Q: What does RPBE//rev-vdW-DF2 give for the reaction SiH4* → SiH3* + H* on Mo(110) precovered with 6.2 I per nm² (1.12 nm² cell) (remark: any barrier to entering the layer is left out; the saddle is mainly another motion than the bond's breaking)?
A: The apparent activation barrier, referenced to the gas-phase reactant is 0.76 eV.

Task: estimate the rev-vdW-DF2 result for the reaction RhCp(CO)2* → Rh(cyclo[CCHCHCHCH])(CO)2* + H* on Rh(211) precovered with 1.7 (Cp) per nm² (cell cross-section 1.78 nm^2) (remark: this method missed its lab check on clean surfaces' barriers; the layer rearranges into a higher form than its reference, and a lower one may exist; the search may have missed a lower arrangement of the layer; the barrier may be too low, as DFT didn't follow the whole path; DFT didn't follow the whole path; the saddle is mainly another motion than the bond's breaking).
Answer: apparent activation barrier, referenced to the gas-phase reactant -3.52 eV

Task: estimate the RPBE//rev-vdW-DF2 result for the reaction Ru(chd)(CO)3* → Ru(CO)3* + chd* on Ru(10-15) precovered with 5.9 O per nm² (1.69 nm² cell, chd: 1,3-cyclohexadiene) (remark: the barrier may be far too high, as the path may not begin at the reactant's lowest pose; the layer rearranges into a higher form than its reference, and a lower one may exist; the search may have missed a lower arrangement of the layer; DFT didn't follow the whole path).
Answer: apparent activation barrier, referenced to the gas-phase reactant 1.51 eV

Q: What does optB88-vdW//rev-vdW-DF2 give for the reaction IrCp(CO)2* → Ir(cyclo[CCHCHCHCH])(CO)2* + H* on Ir(111) precovered with 3.7 NH per nm² (cell cross-section 1.61 nm^2) (remark: the same calculation in rev-vdW-DF2 missed its lab check on clean surfaces' barriers; the layer has a lower arrangement that the search missed; the layer rearranges into a higher form than its reference, and a lower one may exist; the search may have missed a lower arrangement of the layer)?
A: The apparent activation barrier, referenced to the gas-phase reactant is -1.85 eV and the ΔE$_a$,app (covered − clean), with gas-phase reference states is 0.80 eV.